Computed values

1. Nb2ThSi2C (P4/mmm, No. 123): PBE computed band gap 0.00 eV
2. WHfNa2O6 (R-3, No. 148): HSE06 computed band gap 3.90 eV
3. AlPbI5 (P4/n, No. 85): HSE06 computed band gap 2.73 eV
4. Cs2BIBr6 (C2/c, No. 15): HSE06 computed band gap 3.57 eV
5. BeLiSb (Pnma, No. 62): DD-RSH-CAM with spin-orbit coupling computed band gap 0.65 eV
6. ZnBaPF (P4/nmm, No. 129): DD-RSH-CAM with spin-orbit coupling computed band gap 1.73 eV
7. Cs2Au2P2S6 (C2/m): HSE06 computed band gap 2.71 eV
8. SbSCl (Pnma, No. 62): HSE06 computed band gap 2.32 eV